| crystal | symmetry | case | theory | remark | result |
|---|---|---|---|---|---|
| rhombohedral IGZO (ZnInGaO$_{4}$) | No. 160 | Ca substituting for Ga, ordered approximant, net defect charge -1 e, 1×10²⁶ defects/m³, e-ph scattering omitted | r2SCAN + T-matrix and Boltzmann transport | this method missed its lab check on dopants that give free carriers; the defect's scattering is probably a little low; the real, disordered material conducts heat much less well | c-axis lattice thermal conductivity κ$_{L}$ at 300 K 15.9 W/m-K |
| α-gallium sesquioxide | - | Mg at an interstitial site, +2 charge state, 1 × 10²⁰ defects per cm³, excluding scattering by free carriers, isotropic average | r2SCAN + T-matrix and Boltzmann transport | this method missed its lab check on dopants that give free carriers; the defect's scattering is probably a little low | lattice thermal conductivity at 300 K with defect scattering from force-constant changes only (defect mass neglected) 13.5 W/m-K |
| 4H-carborundum | No. 186 | Ta substituting for C, off-center Ta_C at the k site of the 4H polytype, +2 charge state with 1 unpaired electron, without free-carrier scattering, isotropic average | PBEsol (partly with r2SCAN force constants) + T-matrix and Boltzmann transport | the same calculation in r2SCAN missed its lab check on dopants that give free carriers; the defect's scattering is probably a little low; leaves out scattering by the defect's spin or reorientation; from a small supercell, whose images affect the defect strongly | phonon thermal conductivity at 300 K and a defect density of 1 × 10¹⁷ cm⁻³ 418 W/m-K; k$_{L}$ (300 K, defect conc. 1e18 cm⁻³) 373 W/m-K; lattice thermal conductivity at 300 K for a defect concentration of 1 × 10¹⁹ cm⁻³ 233 W/m-K; phononic thermal conductivity at 300 K with 1 × 10²⁰ defects per cubic centimeter 85.4 W/m-K |